r²SCAN + spin-orbit coupling run on Ni2MnAl (#139) finished: Mn orbital magnetic moment (spin quantization axis along c) = 0.017 μ_B, μ_orb of Mn (spins ∥ a) = 0.015 μ_B
r²SCAN + spin-orbit coupling run on BaPdAs2 (#63), hole transport (remark: The undoped crystal's own electrons and holes change the coefficient by 10 μV/K or more up to 10²¹ per cm³ at 300 K, up to 10²¹ at 600 K and up to 10²¹ at 900 K, and the second set's often at heavier doping and lower temperature too. Those values, of which some even have their sign reversed, hang on the overlap, and on giving electrons and holes the same relaxation time. r2SCAN can close a real gap) finished: absolute Seebeck coefficient S(T = 300 K) at doping level N = 1e+18 cm⁻³ = 4 uV/K, absolute Seebeck coefficient S(T = 300 K) at doping level N = 1e+19 cm⁻³ = 4 uV/K, absolute Seebeck coefficient S(T = 300 K) at doping level N = 1e+20 cm⁻³ = 4 uV/K
r²SCAN+rVV10 run on SrLaAuSeS2 (#63) finished: electric field gradient (EFG) Vzz at gold nuclei = 13.5 ×10²¹ V/m², Au-site field-gradient asymmetry parameter = 0.87, abs(CQ) for Au = 178 MHz, maximum gold nuclear quadrupole resonance (NQR) frequency = 99.6 MHz
DFT (r2SCAN) run on Cu3V4S8 (#8), neutral vanadium vacancy (Vac_V), 4b site (0.11, 0.28, 0.56), under V-rich conditions finished: formation energy before relaxation = 4.26 eV
r²SCAN with HSE06 band edges run on gamma-BiB3O6 (#14), boron self-interstitial (B_i) (remark: further charges may be stable) finished: zero-phonon line for hole capture in charge state +1 = 3.01 eV, Franck-Condon shift dFC for capture of a hole by a center of charge +1 = 1.21 eV, mean phonon energy ħω for hole capture at q = +1 = 85 meV, PL peak position for radiative hole capture by the +1 charge state = 1.80 eV, emission bandwidth at room temperature for hole capture by a center of charge +1 = 0.78 eV
DFT (r2SCAN) run on LaIrSi3 (#107) finished: electric field gradient (EFG) Vzz at iridium nuclei = -10.8 ×10²¹ V/m², Ir-site field-gradient asymmetry parameter = 0.00
GW (G0W0@r²SCAN) run on Cu2HgSiSe2S2 (#42) finished: calculated energy gap = 1.22 eV
DFT (r2SCAN) run on TiCrCo (#74) finished: asymptotic Curie temperature = -5.9 K